Relaxed structures from a DFT study of Co substituting for Al at the coincidence interface of RhAl(110) with O-terminated α-quartz SiO2(0001)

They can include metastable forms and reference structures, such as a clean host or a free molecule. Learned potentials proposed many of the starting structures, and made any amorphous part.

A periodic cell (Al60CoO72Rh61Si30, net moment 3.1 μB), relaxed in r2SCAN with the first 38 atoms held:
224
Lattice="0 8.4245 0 -14.8926 0 0 0.5693 0.2004 23.4122" pbc="T T T"
Al -10.177 3.389 0.026
Al -4.3 7.672 0.021
Rh -2.67 1.131 0.125
Al -13.15 7.569 0.123
Rh -14.691 1.071 0.217
Rh -8.863 1.084 0.192
Rh -11.723 1.167 0.22
Rh -5.828 1.233 0.186
Rh -11.788 5.259 0.218
Rh -14.634 5.407 0.199
Rh -8.808 5.444 0.193
Rh -5.75 5.397 0.224
Rh -2.781 5.425 0.198
Si -7.641 7.001 20.704
Si -2.621 7.114 20.727
Si -10.2 2.523 20.787
Si -0.187 2.791 20.788
Si -5.125 2.963 20.756
Si -12.622 6.789 20.821
O -1.437 8.027 21.31
O -3.936 3.695 21.536
O -11.61 2.44 21.59
O -14.025 6.661 21.62
O -8.972 6.839 21.62
O -6.437 7.47 21.654
O -1.427 2.673 21.831
O -6.325 2.757 21.832
O -9.073 2.814 21.922
O -14.063 3.468 21.922
O -3.625 6.866 21.979
O -11.574 7.216 22.04
Al -0.347 7.653 22.608
Al -12.498 3.417 22.828
Al -9.851 7.687 22.899
Al -3.614 3.521 23.243
Al -6.742 3.625 23.315
Al -0.682 3.595 23.274
Al -6.664 7.776 23.361
Al -1.286 1.239 2.147
Al -7.277 1.26 2.137
Al -4.254 1.268 2.085
Rh -2.768 3.339 2.112
Rh -14.692 3.364 2.131
Al -7.253 5.484 2.131
Al -1.295 5.47 2.119
Al -10.227 1.249 2.176
Al -13.205 1.259 2.174
Rh -11.71 3.346 2.187
Rh -8.719 3.375 2.159
Rh -5.756 3.371 2.157
Al -13.2 5.449 2.198
Al -10.233 5.477 2.17
Al -4.261 5.468 2.156
Rh -14.703 7.54 2.189
Rh -11.683 7.566 2.185
Rh -8.731 7.581 2.186
Rh -5.756 7.597 2.161
Rh -2.788 7.596 2.162
Rh -2.778 1.271 4.249
Al -13.206 3.36 4.226
Al -10.227 3.371 4.226
Al -7.233 3.376 4.225
Al -4.263 3.364 4.201
Al -1.281 3.363 4.19
Rh -2.775 5.465 4.242
Al -13.199 7.572 4.215
Al -7.254 7.587 4.22
Al -4.255 7.587 4.21
Al -1.298 7.57 4.229
Rh -14.691 1.248 4.257
Rh -11.707 1.261 4.288
Rh -8.732 1.284 4.28
Rh -5.756 1.268 4.253
Rh -14.697 5.471 4.274
Rh -11.707 5.478 4.286
Rh -8.726 5.478 4.278
Rh -5.756 5.49 4.266
Al -10.205 7.579 4.253
Rh -14.677 3.368 6.299
Rh -11.699 3.379 6.341
Rh -8.733 3.387 6.343
Rh -5.765 3.381 6.332
Rh -2.789 3.368 6.294
Rh -14.682 7.575 6.323
Rh -11.712 7.586 6.343
Rh -5.764 7.59 6.329
Rh -2.78 7.576 6.309
Al -13.191 1.259 6.377
Al -10.212 1.271 6.4
Al -7.239 1.269 6.387
Al -4.279 1.264 6.358
Al -1.284 1.271 6.376
Al -13.203 5.476 6.394
Al -10.216 5.481 6.393
Al -7.242 5.489 6.394
Al -4.261 5.477 6.371
Al -1.292 5.455 6.393
Rh -8.723 7.595 6.351
Rh -14.642 1.234 8.428
Rh -2.796 1.216 8.387
Rh -11.693 1.278 8.439
Rh -5.761 1.256 8.449
Co -1.282 3.325 8.418
Al -13.215 3.368 8.423
Al -7.258 3.377 8.437
Al -4.283 3.363 8.406
Rh -14.682 5.474 8.45
Rh -8.724 5.506 8.448
Rh -2.793 5.474 8.408
Al -10.237 7.591 8.442
Al -4.317 7.571 8.433
Al -1.232 7.588 8.431
Rh -8.723 1.267 8.456
Al -10.218 3.379 8.481
Rh -11.703 5.469 8.459
Rh -5.762 5.499 8.469
Al -13.211 7.569 8.482
Al -7.22 7.605 8.519
Rh -2.848 3.449 10.343
Rh -11.768 3.286 10.403
Rh -8.717 3.343 10.396
Rh -5.759 3.305 10.399
Rh 0.175 3.41 10.375
Rh -8.782 7.537 10.404
Rh -2.74 7.497 10.354
Rh -11.733 7.553 10.397
Rh 0.175 7.466 10.508
Rh -1.358 1.288 10.64
Rh -5.695 7.603 10.551
Al -13.29 1.227 10.72
Al -4.096 1.239 10.694
Al -10.251 1.321 10.693
Al -7.257 5.569 10.662
Al -1.323 5.389 10.818
Al -13.196 5.473 10.767
Al -10.184 5.462 10.771
Al -7.185 1.265 10.906
Al -4.256 5.52 10.893
O -9.836 0.313 12.118
O -12.641 4.492 12.179
O -7.082 4.653 12.189
O -13.376 1.496 12.447
O -4.075 1.424 12.542
O -10.371 5.659 12.512
O -7.574 1.451 12.63
Al -3.97 3.264 12.639
Al -1.776 7.444 12.564
O -4.585 5.101 12.697
O -1.428 5.634 12.701
O -5.464 7.619 12.79
O -0.209 8.014 12.991
Si -8.754 0.589 13.318
Si -11.485 4.811 13.303
Si -6.057 4.809 13.412
Si -4.5 0.188 13.523
Si -13.958 0.563 13.603
O -2.556 3.371 13.602
O -10.762 3.495 13.914
O -8.152 7.637 13.921
O -5.447 3.329 13.981
Si -1.623 4.598 13.96
O -2.992 7.818 13.984
O -12.755 8.095 14.23
O -0.222 4.01 14.501
O -12.218 5.54 14.546
O -9.535 1.292 14.552
O -6.778 5.512 14.666
O 0.247 1.397 14.806
O -4.926 0.937 14.901
O -2.296 5.523 15.114
Si -10.288 2.58 15.15
Si -7.715 6.762 15.186
Si -12.651 6.89 15.296
Si -5.349 2.421 15.38
Si -0.173 2.757 15.536
Si -2.78 7 15.475
O -11.6 2.2 16.019
O -6.796 2.414 16.031
O -9.066 6.337 15.98
O -14.095 6.728 16.013
O -4.215 6.963 16.145
O -1.623 2.561 16.215
O -9.254 3.302 16.179
O -4.227 3.068 16.338
O -6.786 7.544 16.257
O -11.552 7.205 16.43
O -1.643 7.7 16.367
O -14.002 3.121 16.68
Si -7.914 3.017 17.033
Si -10.094 6.971 17.066
Si -0.265 7.226 17.114
Si -5.449 7.344 17.132
Si -12.518 2.806 17.197
Si -2.846 2.925 17.19
O -7.401 4.411 17.646
O -9.603 8.415 17.586
O -11.934 4.189 17.778
O -5.148 0.319 17.874
O 0.283 8.498 17.946
O -2.542 4.305 17.974
O -0.54 5.997 18.118
O -5.561 6.144 18.195
O -2.985 1.739 18.269
O -8.109 1.983 18.252
O -12.588 1.728 18.395
O -10.193 6.012 18.371
Si -8.857 0.683 18.835
Si -6.462 4.969 18.837
Si -4.046 0.755 18.982
Si -11.107 4.844 18.994
Si -1.425 4.941 18.958
Si -13.612 0.685 19.06
O -5.542 3.787 19.42
O -0.458 3.775 19.543
O -3.3 7.839 19.457
O -7.825 8.07 19.495
O -10.195 3.739 19.717
O -12.713 7.945 19.715
O -9.899 1.147 19.992
O -7.356 5.556 20.036
O -12.139 5.431 20.11
O 0.431 1.424 20.22
O -4.718 1.478 20.241
O -2.107 5.675 20.206

A periodic cell (Al60CoO72Rh61Si30, net moment 3.5 μB), relaxed in r2SCAN with the first 38 atoms held:
224
Lattice="0 8.4245 0 -14.8926 0 0 0.5693 0.2004 23.4122" pbc="T T T"
Al -10.177 3.389 0.026
Al -4.3 7.672 0.021
Rh -2.67 1.131 0.125
Al -13.15 7.569 0.123
Rh -14.691 1.071 0.217
Rh -8.863 1.084 0.192
Rh -11.723 1.167 0.22
Rh -5.828 1.233 0.186
Rh -11.788 5.259 0.218
Rh -14.634 5.407 0.199
Rh -8.808 5.444 0.193
Rh -5.75 5.397 0.224
Rh -2.781 5.425 0.198
Si -7.641 7.001 20.704
Si -2.621 7.114 20.727
Si -10.2 2.523 20.787
Si -0.187 2.791 20.788
Si -5.125 2.963 20.756
Si -12.622 6.789 20.821
O -1.437 8.027 21.31
O -3.936 3.695 21.536
O -11.61 2.44 21.59
O -14.025 6.661 21.62
O -8.972 6.839 21.62
O -6.437 7.47 21.654
O -1.427 2.673 21.831
O -6.325 2.757 21.832
O -9.073 2.814 21.922
O -14.063 3.468 21.922
O -3.625 6.866 21.979
O -11.574 7.216 22.04
Al -0.347 7.653 22.608
Al -12.498 3.417 22.828
Al -9.851 7.687 22.899
Al -3.614 3.521 23.243
Al -6.742 3.625 23.315
Al -0.682 3.595 23.274
Al -6.664 7.776 23.361
Al -1.286 1.243 2.147
Al -7.277 1.264 2.138
Al -4.254 1.273 2.084
Rh -2.768 3.344 2.114
Rh -14.69 3.368 2.132
Al -7.253 5.488 2.131
Al -1.295 5.475 2.119
Al -13.203 1.264 2.173
Al -10.226 1.253 2.178
Rh -11.707 3.35 2.188
Rh -8.718 3.378 2.162
Rh -5.757 3.375 2.158
Al -13.199 5.454 2.197
Al -10.231 5.482 2.17
Al -4.261 5.472 2.155
Rh -14.702 7.545 2.194
Rh -11.683 7.57 2.187
Rh -8.73 7.585 2.188
Rh -5.755 7.6 2.163
Rh -2.788 7.599 2.166
Al -13.2 3.366 4.224
Al -10.225 3.376 4.229
Al -7.231 3.382 4.23
Al -4.266 3.37 4.198
Al -1.28 3.369 4.187
Rh -2.775 5.469 4.246
Al -13.198 7.579 4.218
Al -7.254 7.593 4.223
Al -4.256 7.594 4.212
Al -1.298 7.577 4.228
Rh -14.687 1.26 4.261
Rh -11.707 1.268 4.292
Rh -8.731 1.291 4.283
Rh -5.755 1.275 4.255
Rh -2.779 1.281 4.252
Rh -14.694 5.475 4.279
Rh -11.705 5.484 4.288
Rh -8.725 5.483 4.28
Rh -5.755 5.496 4.268
Al -10.203 7.586 4.256
Rh -14.686 3.375 6.319
Rh -11.705 3.386 6.345
Rh -8.732 3.396 6.346
Rh -5.753 3.39 6.34
Rh -2.779 3.374 6.302
Rh -14.681 7.586 6.331
Rh -11.711 7.595 6.347
Rh -5.764 7.598 6.332
Rh -2.781 7.587 6.314
Al -13.196 1.267 6.387
Al -10.212 1.279 6.402
Al -7.238 1.279 6.39
Al -4.28 1.273 6.363
Al -1.283 1.263 6.353
Al -13.196 5.485 6.391
Al -10.214 5.489 6.396
Al -7.238 5.496 6.397
Al -4.263 5.486 6.372
Al -1.294 5.483 6.375
Rh -8.722 7.603 6.354
Rh -2.776 1.24 8.387
Rh -14.676 1.254 8.438
Rh -11.702 1.289 8.442
Al -13.207 3.381 8.435
Al -7.252 3.388 8.441
Al -4.262 3.368 8.441
Al -1.283 3.358 8.383
Rh -14.681 5.495 8.436
Rh -2.784 5.488 8.396
Al -10.234 7.6 8.446
Al -4.325 7.601 8.441
Al -1.238 7.593 8.443
Rh -8.726 1.279 8.456
Rh -5.756 1.272 8.454
Al -10.211 3.39 8.487
Rh -11.706 5.479 8.46
Rh -8.72 5.515 8.451
Rh -5.753 5.504 8.47
Al -13.207 7.59 8.482
Al -7.217 7.617 8.524
Rh 0.131 3.395 10.347
Rh -11.761 3.294 10.405
Rh -8.7 3.346 10.402
Rh -5.728 3.323 10.407
Rh -2.767 3.477 10.37
Rh -8.779 7.549 10.406
Rh -2.754 7.467 10.359
Rh -11.734 7.561 10.397
Rh 0.188 7.484 10.508
Rh -5.688 7.597 10.55
Co -4.068 1.253 10.63
Al -13.275 1.248 10.723
Al -10.242 1.329 10.695
Rh -1.438 1.266 10.687
Al -7.248 5.584 10.662
Al -1.295 5.426 10.814
Al -13.208 5.461 10.759
Al -10.175 5.471 10.764
Al -7.138 1.27 10.919
Al -4.264 5.512 10.878
O -9.824 0.325 12.12
O -12.639 4.501 12.178
O -7.104 4.651 12.187
O -13.362 1.504 12.449
O -10.368 5.672 12.503
O -4.049 1.414 12.591
O -7.555 1.452 12.637
Al -4.034 3.205 12.641
Al -1.762 7.477 12.569
O -4.6 5.058 12.671
O -1.405 5.667 12.691
O -5.454 7.584 12.787
O -0.187 8.021 12.996
Si -8.744 0.597 13.321
Si -11.479 4.821 13.296
Si -6.072 4.798 13.406
Si -4.503 0.171 13.515
O -2.534 3.382 13.465
Si -13.94 0.572 13.608
O -10.75 3.507 13.907
Si -1.628 4.599 13.915
O -8.148 7.644 13.926
O -5.464 3.315 13.987
O -2.992 7.801 13.984
O -12.739 8.106 14.24
O -0.236 4.01 14.478
O -12.208 5.547 14.543
O -9.53 1.304 14.552
O -6.782 5.508 14.66
O 0.258 1.405 14.808
O -4.959 0.904 14.901
Si -10.289 2.59 15.146
O -2.339 5.48 15.082
Si -7.716 6.759 15.187
Si -12.643 6.894 15.298
Si -5.367 2.392 15.382
Si -0.179 2.766 15.523
Si -2.789 6.966 15.462
O -11.611 2.215 16.004
O -6.811 2.402 16.036
O -9.069 6.334 15.976
O -14.088 6.724 16.01
O -4.219 6.944 16.144
O -1.638 2.565 16.183
O -9.263 3.306 16.187
O -4.235 3.046 16.326
O -6.789 7.531 16.265
O -1.643 7.658 16.35
O -11.551 7.205 16.438
O -14.015 3.14 16.671
Si -7.922 3.018 17.038
Si -10.091 6.968 17.068
Si -0.265 7.21 17.109
Si -5.447 7.337 17.133
Si -12.53 2.811 17.187
Si -2.851 2.918 17.176
O -7.398 4.411 17.644
O -9.598 8.412 17.588
O -11.942 4.186 17.782
O -5.144 0.315 17.868
O 0.265 8.485 17.947
O -2.546 4.297 17.964
O -0.536 5.979 18.111
O -5.558 6.144 18.204
O -2.979 1.732 18.257
O -8.117 1.989 18.261
O -12.605 1.719 18.372
O -10.191 6.006 18.37
Si -8.859 0.683 18.838
Si -6.463 4.969 18.839
Si -4.043 0.754 18.977
Si -11.11 4.841 18.994
Si -1.431 4.933 18.952
Si -13.622 0.678 19.053
O -5.544 3.786 19.421
O -0.466 3.77 19.542
O -3.298 7.84 19.457
O -7.824 8.073 19.498
O -10.197 3.736 19.715
O -12.719 7.943 19.712
O -9.903 1.144 19.995
O -7.36 5.555 20.035
O -12.138 5.431 20.112
O 0.43 1.425 20.216
O -4.714 1.481 20.234
O -2.111 5.675 20.197

A periodic cell (Al60CoO72Rh61Si30, net moment 3.4 μB), relaxed in r2SCAN with the first 38 atoms held:
224
Lattice="0 8.4245 0 -14.8926 0 0 0.5693 0.2004 23.4122" pbc="T T T"
Al -10.177 3.389 0.026
Al -4.3 7.672 0.021
Rh -2.67 1.131 0.125
Al -13.15 7.569 0.123
Rh -14.691 1.071 0.217
Rh -8.863 1.084 0.192
Rh -11.723 1.167 0.22
Rh -5.828 1.233 0.186
Rh -11.788 5.259 0.218
Rh -14.634 5.407 0.199
Rh -8.808 5.444 0.193
Rh -5.75 5.397 0.224
Rh -2.781 5.425 0.198
Si -7.641 7.001 20.704
Si -2.621 7.114 20.727
Si -10.2 2.523 20.787
Si -0.187 2.791 20.788
Si -5.125 2.963 20.756
Si -12.622 6.789 20.821
O -1.437 8.027 21.31
O -3.936 3.695 21.536
O -11.61 2.44 21.59
O -14.025 6.661 21.62
O -8.972 6.839 21.62
O -6.437 7.47 21.654
O -1.427 2.673 21.831
O -6.325 2.757 21.832
O -9.073 2.814 21.922
O -14.063 3.468 21.922
O -3.625 6.866 21.979
O -11.574 7.216 22.04
Al -0.347 7.653 22.608
Al -12.498 3.417 22.828
Al -9.851 7.687 22.899
Al -3.614 3.521 23.243
Al -6.742 3.625 23.315
Al -0.682 3.595 23.274
Al -6.664 7.776 23.361
Al -1.287 1.241 2.147
Al -7.276 1.262 2.139
Al -4.255 1.269 2.085
Rh -2.77 3.341 2.113
Rh -14.693 3.365 2.132
Al -7.252 5.485 2.132
Al -1.296 5.472 2.119
Al -13.203 1.262 2.172
Al -10.225 1.251 2.177
Rh -11.706 3.348 2.186
Rh -8.716 3.377 2.162
Rh -5.757 3.372 2.157
Al -13.199 5.451 2.197
Al -10.23 5.479 2.17
Al -4.262 5.469 2.155
Rh -14.703 7.542 2.191
Rh -11.682 7.568 2.184
Rh -8.729 7.582 2.187
Rh -5.755 7.598 2.16
Rh -2.789 7.597 2.163
Rh -2.782 1.273 4.249
Al -13.201 3.363 4.22
Al -10.223 3.373 4.227
Al -7.227 3.378 4.235
Al -4.267 3.366 4.199
Al -1.284 3.364 4.19
Rh -2.777 5.467 4.242
Al -13.197 7.575 4.213
Al -7.252 7.589 4.223
Al -4.257 7.589 4.214
Al -1.3 7.573 4.225
Rh -14.688 1.255 4.257
Rh -11.705 1.265 4.288
Rh -8.73 1.287 4.283
Rh -5.754 1.267 4.253
Rh -14.695 5.471 4.276
Rh -11.705 5.48 4.285
Rh -8.724 5.48 4.28
Rh -5.754 5.494 4.265
Al -10.202 7.583 4.254
Rh -14.683 3.369 6.313
Rh -11.705 3.382 6.34
Rh -8.736 3.39 6.346
Rh -5.757 3.383 6.331
Rh -2.777 3.367 6.293
Rh -14.681 7.582 6.322
Rh -11.71 7.591 6.342
Rh -5.763 7.593 6.332
Rh -2.785 7.578 6.311
Al -13.192 1.263 6.377
Al -10.211 1.274 6.401
Al -7.233 1.275 6.394
Al -4.283 1.279 6.379
Al -1.288 1.257 6.353
Al -13.196 5.481 6.386
Al -10.214 5.485 6.393
Al -7.236 5.489 6.398
Al -4.263 5.466 6.386
Al -1.298 5.474 6.374
Rh -8.72 7.599 6.353
Rh -14.666 1.249 8.423
Rh -2.77 1.225 8.382
Rh -11.703 1.285 8.438
Al -1.297 3.345 8.374
Al -13.207 3.378 8.428
Al -7.243 3.381 8.435
Rh -14.681 5.489 8.425
Rh -8.725 5.512 8.449
Rh -2.774 5.478 8.411
Al -10.236 7.596 8.443
Al -4.322 7.579 8.438
Al -1.245 7.591 8.429
Rh -8.728 1.272 8.457
Rh -5.761 1.261 8.471
Al -10.214 3.385 8.48
Co -4.263 3.372 8.462
Rh -11.707 5.475 8.456
Rh -5.758 5.505 8.479
Al -13.207 7.583 8.472
Al -7.214 7.612 8.523
Rh 0.124 3.409 10.337
Rh -11.765 3.287 10.4
Rh -8.71 3.347 10.394
Rh -5.745 3.331 10.432
Rh -2.768 3.431 10.393
Rh -8.781 7.545 10.406
Rh -2.745 7.489 10.357
Rh -11.74 7.556 10.392
Rh 0.188 7.459 10.494
Rh -5.7 7.601 10.563
Al -13.294 1.247 10.718
Al -4.103 1.231 10.681
Al -10.251 1.322 10.692
Rh -1.354 1.257 10.67
Al -7.261 5.577 10.661
Al -1.31 5.419 10.814
Al -13.202 5.451 10.762
Al -10.183 5.47 10.762
Al -7.178 1.271 10.912
Al -4.257 5.519 10.874
O -9.84 0.323 12.123
O -12.633 4.494 12.181
O -7.075 4.63 12.178
O -13.385 1.492 12.445
O -4.095 1.415 12.537
O -10.363 5.667 12.504
O -7.573 1.455 12.636
Al -1.77 7.472 12.562
Al -4.032 3.245 12.653
O -4.586 5.091 12.69
O -1.426 5.655 12.69
O -5.475 7.602 12.803
O -0.203 8.006 13.025
Si -8.758 0.598 13.321
Si -11.476 4.82 13.298
Si -6.061 4.817 13.408
Si -4.51 0.178 13.524
O -2.545 3.367 13.503
Si -13.953 0.566 13.613
O -10.748 3.507 13.912
Si -1.635 4.597 13.925
O -8.16 7.645 13.925
O -5.453 3.334 13.992
O -2.999 7.818 13.983
O -12.743 8.109 14.242
O -0.241 4.014 14.486
O -12.206 5.55 14.543
O -9.538 1.3 14.558
O -6.789 5.517 14.656
O 0.257 1.409 14.814
O -4.933 0.938 14.898
O -2.344 5.492 15.083
Si -10.293 2.589 15.152
Si -7.721 6.767 15.186
Si -12.644 6.895 15.298
Si -5.361 2.415 15.389
Si -0.181 2.769 15.529
Si -2.791 6.979 15.462
O -11.616 2.216 16.008
O -6.81 2.41 16.032
O -9.068 6.336 15.982
O -14.089 6.724 16.011
O -4.223 6.958 16.14
O -1.64 2.567 16.191
O -9.265 3.303 16.192
O -4.238 3.066 16.341
O -6.788 7.543 16.258
O -11.552 7.206 16.439
O -1.643 7.666 16.351
O -14.018 3.144 16.678
Si -7.922 3.018 17.039
Si -10.094 6.971 17.07
Si -0.264 7.214 17.109
Si -5.451 7.343 17.132
Si -12.533 2.814 17.191
Si -2.85 2.924 17.185
O -7.399 4.411 17.645
O -9.6 8.415 17.588
O -11.942 4.19 17.782
O -5.146 0.319 17.87
O 0.268 8.49 17.944
O -2.543 4.303 17.97
O -0.535 5.986 18.114
O -5.562 6.146 18.197
O -2.981 1.735 18.261
O -8.111 1.986 18.26
O -12.605 1.723 18.378
O -10.192 6.009 18.373
Si -8.858 0.683 18.838
Si -6.463 4.97 18.838
Si -4.044 0.754 18.979
Si -11.109 4.843 18.995
Si -1.426 4.937 18.956
Si -13.621 0.68 19.054
O -5.542 3.787 19.42
O -0.461 3.772 19.543
O -3.299 7.839 19.456
O -7.824 8.071 19.496
O -10.196 3.736 19.714
O -12.719 7.942 19.711
O -9.901 1.145 19.994
O -7.358 5.555 20.035
O -12.138 5.431 20.113
O 0.428 1.424 20.216
O -4.716 1.48 20.236
O -2.108 5.675 20.202

A periodic cell (Al60CoO72Rh61Si30, net moment 3.2 μB), relaxed in r2SCAN with the first 38 atoms held:
224
Lattice="0 8.4245 0 -14.8926 0 0 0.5693 0.2004 23.4122" pbc="T T T"
Al -10.177 3.389 0.026
Al -4.3 7.672 0.021
Rh -2.67 1.131 0.125
Al -13.15 7.569 0.123
Rh -14.691 1.071 0.217
Rh -8.863 1.084 0.192
Rh -11.723 1.167 0.22
Rh -5.828 1.233 0.186
Rh -11.788 5.259 0.218
Rh -14.634 5.407 0.199
Rh -8.808 5.444 0.193
Rh -5.75 5.397 0.224
Rh -2.781 5.425 0.198
Si -7.641 7.001 20.704
Si -2.621 7.114 20.727
Si -10.2 2.523 20.787
Si -0.187 2.791 20.788
Si -5.125 2.963 20.756
Si -12.622 6.789 20.821
O -1.437 8.027 21.31
O -3.936 3.695 21.536
O -11.61 2.44 21.59
O -14.025 6.661 21.62
O -8.972 6.839 21.62
O -6.437 7.47 21.654
O -1.427 2.673 21.831
O -6.325 2.757 21.832
O -9.073 2.814 21.922
O -14.063 3.468 21.922
O -3.625 6.866 21.979
O -11.574 7.216 22.04
Al -0.347 7.653 22.608
Al -12.498 3.417 22.828
Al -9.851 7.687 22.899
Al -3.614 3.521 23.243
Al -6.742 3.625 23.315
Al -0.682 3.595 23.274
Al -6.664 7.776 23.361
Al -1.286 1.244 2.146
Al -7.276 1.264 2.137
Al -4.254 1.273 2.084
Rh -2.768 3.344 2.114
Rh -14.691 3.368 2.132
Al -7.252 5.487 2.131
Al -1.296 5.475 2.119
Al -13.203 1.264 2.172
Al -10.226 1.253 2.176
Rh -11.707 3.35 2.187
Rh -8.718 3.379 2.16
Rh -5.756 3.375 2.158
Al -13.2 5.454 2.197
Al -10.232 5.482 2.169
Al -4.261 5.472 2.156
Rh -14.703 7.545 2.192
Rh -11.682 7.569 2.186
Rh -8.729 7.584 2.187
Rh -5.755 7.6 2.163
Rh -2.788 7.599 2.167
Al -13.201 3.366 4.221
Al -10.224 3.376 4.227
Al -7.231 3.381 4.229
Al -4.266 3.37 4.199
Al -1.28 3.369 4.187
Rh -2.776 5.469 4.249
Al -13.198 7.579 4.215
Al -7.254 7.593 4.221
Al -4.256 7.594 4.213
Al -1.298 7.577 4.228
Rh -14.689 1.26 4.258
Rh -11.705 1.268 4.288
Rh -8.73 1.29 4.281
Rh -5.755 1.275 4.256
Rh -2.78 1.281 4.253
Rh -14.695 5.475 4.278
Rh -11.705 5.484 4.287
Rh -8.725 5.483 4.279
Rh -5.755 5.496 4.269
Al -10.202 7.586 4.253
Rh -14.687 3.376 6.313
Rh -11.703 3.385 6.34
Rh -8.731 3.393 6.346
Rh -5.755 3.389 6.342
Rh -2.78 3.375 6.305
Rh -14.681 7.587 6.324
Rh -11.708 7.595 6.343
Rh -5.766 7.599 6.332
Rh -2.783 7.589 6.317
Al -13.189 1.267 6.375
Al -10.21 1.278 6.401
Al -7.238 1.278 6.389
Al -4.279 1.274 6.364
Al -1.287 1.264 6.361
Al -13.197 5.485 6.389
Al -10.214 5.488 6.394
Al -7.241 5.495 6.395
Al -4.262 5.486 6.374
Al -1.293 5.484 6.385
Rh -8.721 7.603 6.353
Rh -2.786 1.247 8.39
Rh -14.66 1.258 8.415
Rh -11.697 1.288 8.44
Al -13.201 3.381 8.428
Al -7.256 3.386 8.442
Al -4.271 3.381 8.438
Al -1.283 3.365 8.383
Rh -14.672 5.494 8.441
Rh -8.722 5.514 8.449
Rh -2.793 5.492 8.412
Al -10.234 7.6 8.445
Al -4.328 7.589 8.434
Al -1.234 7.596 8.436
Rh -8.723 1.275 8.458
Rh -5.756 1.271 8.455
Al -10.214 3.388 8.485
Rh -11.701 5.478 8.455
Rh -5.76 5.503 8.472
Al -13.201 7.589 8.474
Al -7.221 7.615 8.524
Rh 0.145 3.381 10.332
Rh -2.766 7.508 10.344
Rh -11.762 3.294 10.405
Rh -8.71 3.348 10.4
Rh -5.747 3.309 10.416
Rh -2.797 3.415 10.366
Rh -8.782 7.543 10.409
Rh -11.732 7.551 10.395
Rh 0.205 7.491 10.486
Rh -1.341 1.252 10.643
Rh -5.701 7.602 10.554
Al -13.288 1.248 10.73
Al -4.108 1.236 10.693
Al -10.253 1.324 10.696
Co -1.307 5.411 10.693
Al -7.259 5.574 10.661
Al -13.235 5.454 10.779
Al -10.186 5.467 10.77
Al -7.182 1.266 10.915
Al -4.229 5.518 10.877
O -9.836 0.319 12.121
O -12.635 4.495 12.183
O -7.08 4.651 12.186
O -4.084 1.407 12.543
O -13.317 1.495 12.46
O -10.368 5.667 12.511
O -7.573 1.453 12.639
Al -1.76 7.416 12.553
Al -4.004 3.237 12.656
O -4.58 5.077 12.675
O -1.4 5.672 12.741
O -5.464 7.595 12.798
O -0.215 8.072 12.948
Si -8.756 0.591 13.323
Si -11.476 4.81 13.302
Si -6.054 4.813 13.406
Si -4.497 0.166 13.527
O -2.529 3.364 13.517
Si -13.945 0.57 13.598
O -10.742 3.493 13.902
Si -1.623 4.601 13.935
O -8.152 7.637 13.92
O -5.444 3.329 13.987
O -2.993 7.797 13.979
O -12.768 8.067 14.222
O -0.234 4.007 14.506
O -9.538 1.287 14.56
O -12.203 5.523 14.558
O -6.772 5.514 14.661
O 0.266 1.399 14.808
O -4.929 0.93 14.897
Si -10.29 2.581 15.148
O -2.352 5.467 15.113
Si -7.713 6.762 15.185
Si -12.648 6.875 15.298
Si -5.354 2.409 15.384
Si -0.179 2.754 15.533
Si -2.787 6.963 15.464
O -11.613 2.213 16.006
O -6.804 2.408 16.028
O -9.062 6.333 15.979
O -14.086 6.705 16.023
O -4.218 6.964 16.145
O -1.635 2.543 16.198
O -9.26 3.299 16.184
O -4.233 3.058 16.34
O -6.786 7.543 16.257
O -1.637 7.661 16.344
O -11.547 7.209 16.424
O -14.018 3.12 16.689
Si -7.918 3.015 17.034
Si -10.093 6.969 17.064
Si -0.263 7.211 17.111
Si -5.449 7.344 17.132
Si -12.529 2.806 17.193
Si -2.846 2.917 17.184
O -7.399 4.408 17.644
O -9.601 8.412 17.587
O -11.943 4.185 17.782
O -5.15 0.319 17.875
O 0.274 8.491 17.94
O -2.538 4.297 17.969
O -0.539 5.993 18.125
O -5.563 6.145 18.196
O -2.984 1.735 18.268
O -8.11 1.983 18.255
O -12.592 1.717 18.383
O -10.196 6.007 18.367
Si -8.858 0.682 18.836
Si -6.463 4.969 18.837
Si -4.047 0.754 18.982
Si -11.111 4.841 18.993
Si -1.428 4.936 18.958
Si -13.619 0.68 19.052
O -5.543 3.787 19.42
O -0.46 3.775 19.546
O -3.301 7.838 19.457
O -7.824 8.071 19.497
O -10.196 3.737 19.715
O -12.72 7.941 19.712
O -9.9 1.146 19.993
O -7.358 5.555 20.035
O -12.137 5.431 20.113
O 0.429 1.425 20.214
O -4.717 1.478 20.241
O -2.113 5.672 20.204
